DFT results

r2SCAN with HSE06 band edges run on NbGe2 contact on InAs (100) (remark: this method failed a lab check: a barrier's change between two contacts on one III–V crystal; this method failed a lab check: a barrier's change between two nitrides or other such compounds on Si or Ge) finished: Schottky barrier Φn = -0.60 eV, Schottky barrier Φp = 0.85 eV